Sr3Zr4Sn(AsO4)8 (C2) (no spin) was studied in r2SCANh, where its cell volume per atom equals 14.9 Å³ per atom.